trimethylsilane adsorbed on the bare Al(111) surface, adsorbed without dissociation, 0.91/nm²
functional: r2SCAN+rVV10
shortest bond length between an H atom of the adsorbate and an Al atom of the surface: 2.01 angstrom
largest change in Si-H bond length on adsorption: 0.029 angstrom